Calculated properties

HfZr2VSe8 (C2/m, monoclinic) by PBE+D3(BJ) → net magnetic moment 0.10 μB/atom
GeSb2SeTe3, 2D slab by PBEsol (remark: doubtful) → ionization energy 5.70 eV
Ge9Si (R3m, rhombohedral) by PET-OMat-S (machine-learned potential) → bulk modulus 58 GPa
MoSeTe (P63mc, hexagonal), 2D slab, thickness 1 layer by rVV10 → cleavage energy 0.48 J/m2
GaAl3 (100) (P21/m, monoclinic), 13.3 Å thin film by PBE → calculated band gap 0.00 eV
MoCrAl (I4mm), neutral C interstitial, 27-atom cell, from the pure elements by PET-OMat-S (machine-learned potential) → formation energy 0.25 eV
Bi2Sb2SeTe5 (Cm), neutral Sb vacancy (next to 3 Se and 3 Te), 30-atom cell, from the pure elements by PET-OMat-S+D3(BJ) (machine-learned potential) → formation energy 1.47 eV
Co8AsP3 (Pm) by PBEsol → density 8.399 g/cm³, mean distance to the nearest neighbour 2.189 Å, lattice constant a 5.456 Å, lattice constant b 3.496 Å, lattice constant c 6.628 Å, β of the conventional cell 90.23 °
TiTaRu2 (110) (Fm-3m, cubic), 8.8 Å thin film by PBEsol → mean distance to the nearest neighbour 2.598 Å, distance between the film's outermost nuclei 6.730 Å, shortest distance between two atoms 2.500 Å
CsCl-type RbBr (110) (Pm-3m, cubic), 14.4 Å thin film by PBE0@PBE → ionization energy 6.51 eV
HfZrSe4 (100) (I-4m2, tetragonal), 10.5 Å thin film by LAK → ionization energy 6.03 eV
Hf4C3N (R-3m, rhombohedral) by PBEsol → volume 12.1 Å³/atom